formula; symmetry; theory; volume [Å³ per atom]
NaSn₆Ge₂₄WTe₃₂; R3m; r2SCAN+rVV10; 28
Cr₂TiN₂H; P3̄m1; DFT-PBEsol; 8
VNiPt; Cmcm; DFT-r2SCAN; 13
calcium protactinium nitride (Ca₂PaN₃); Cmcm; DFT-r2SCAN; 17
scandium iridium molybdenum oxide (Sc₇IrMo₈O₃₂); P2; r2SCAN+U; 11
BaSrSc8Os6Sb2; P4mm; DFT-r2SCAN; 22
Sc4SbAs3; Pm-3m; r2SCAN+rVV10; 22
sodium strontium ruthenium arsenide (NaSrRu₃As₃); P4/nmm; r2SCAN+rVV10; 19
MgBeSi₂P₄; I4̄; DFT-r2SCAN; 19
niobium cobalt aluminum carbide (Nb₁₄CoAl₆C₇); P6₃/m; DFT-r2SCAN; 15
Ba₃LaHf₂Zr₂O₁₂; R3̄; DFT-r2SCAN; 15
Sn₂GeWSe₅; Pc; HSE06+D3; 23